PBEsol gives rutile TiO2 ((110) film strained 50% of the way to the lattice of SnO2, space group Ima2, the ideal rutile cell's axes a ≤ b, single domain at 0 K and fixed strain) (remark: the same calculation in r2SCAN+rVV10 missed its lab check; the cell is polar, so this may be a frozen ferroelectric's response; its symmetry isn't settled; undoped rutile TiO2 comes out much too soft) a permittivity between fields of ±1 MV/cm (normal to the film) of 59.0, a polarization induced by 1 MV/cm (normal to the film) of 5.14 μC/cm² and an energy density stored at 1 MV/cm (normal to the film) of 2.58 J/cm³. LDA gives TiO₂ in the rutile structure with Mg on 1 of the Ti sites and 1 O site left vacant in 8 formula units (lowest arrangement found, (110) film clamped to the lattice of RuO2, space group P1, the ideal rutile cell's axes a ≤ b, single domain at 0 K and fixed strain) (remark: the same calculation in r2SCAN+rVV10 missed its lab check; for one orientation of the dopants; the cell is polar, so this may be a frozen ferroelectric's response; undoped rutile TiO2 comes out much too soft) a permittivity between fields of ±1 MV/cm (normal to the film) of 81.4, a polarization induced by 1 MV/cm (normal to the film, in the stiffer sense) of 6.49 μC/cm² and an energy density stored at 1 MV/cm (normal to the film, in the stiffer sense) of 3.13 J/cm³. PBEsol predicts that the rutile phase of TiO₂ ((100) film at +1% biaxial strain, space group Pnn2, the ideal rutile cell's axes, single domain at 0 K and fixed strain) (remark: the same calculation in r2SCAN+rVV10 missed its lab check; functionals disagree on whether it's polar; the cell is polar, so this may be a frozen ferroelectric's response; undoped rutile TiO2 comes out much too soft) has a permittivity between fields of ±1 MV/cm (normal to the film) of 299, a polarization induced by 1 MV/cm (normal to the film) of 26.41 μC/cm² and an energy density stored at 1 MV/cm (normal to the film) of 11.46 J/cm³. PBEsol predicts that SrTiO₃ (perovskite, 4 f.u. cell, 1 Hf in place of Ti) ((110) film at 0% biaxial strain, space group P1, pseudocubic axes a ≤ b, single domain at 0 K and fixed strain) (remark: the same calculation in r2SCAN+rVV10 missed its lab check; for one orientation of the dopants; seems to include a switch that may be irreversible; the cell is polar, so this may be a frozen ferroelectric's response; omits the quantum motion that keeps real SrTiO3 non-polar) has a permittivity between fields of ±1 MV/cm (normal to the film) of 232, a polarization induced by 1 MV/cm (normal to the film, in the stiffer sense) of 5.88 μC/cm² and an energy density stored at 1 MV/cm (normal to the film, in the stiffer sense) of 2.75 J/cm³.